Calculated properties

Formula & Symmetry & Theory & Bulk modulus B [GPa] \\
\hline
BaSrAuBi & F-43m & r2SCAN+rVV10 & 38 \\
Na7Al3O8 & P-1 & r²SCAN & 68 \\
LaY2Ag2Al7 & R-3m & r²SCAN & 89 \\
Ru3Rh & P63/mmc & r²SCAN & 327 \\
NaInMo2O8 & P-1 & r²SCAN & 36 \\
La2Pt3AlSi4 & P-4m2 & r²SCAN & 139 \\
BaAuGa & P-6m2 & r²SCAN & 48 \\
Sc5Co4Ni & P4/mmm & r²SCAN & 103 \\